DFT results

Task: estimate the GGA-PBEsol result for an individual In atom on the (100) surface of Pd.
Answer: nearest Pd neighbor distance at the minimum-energy binding site 2.64 angstrom, adsorption height at the most stable site, measured from the clean surface's topmost atom 1.77 angstrom, Bader charge at the most stable site 0.56 e and absolute Hirshfeld spin moment of the adatom at its most stable site 0.00 μB